crystal & system & theory & remark & ionization potential (IP) [eV] \\
\hline
germanium(II) selenide & two-dimensional crystal & HSE06@PBE & - & 4.76 \\
AsSbSeTe2 & sheet & RPBE+D3 & - & 4.83 \\
ordered Sn0.25Ge0.75Se & two-dimensional crystal, under an in-plane biaxial strain of +1.6% & GGA-PBE & doubtful & 4.64 \\
Sb2SeTe2 & sheet & HSE06 & doubtful & 5.61 \\
dibismuth tritelluride & two-dimensional crystal, under an in-plane biaxial strain of -1% & MS2 & - & 5.38 \\
PtMoSe3Te & sheet & LDA & doubtful & 5.58 \\
antimony(III) iodide & two-dimensional crystal, under an in-plane biaxial strain of +0.8% & r²SCAN & - & 6.42 \\
BiInSeTe2 & two-dimensional crystal & HSE06 & doubtful & 5.45 \\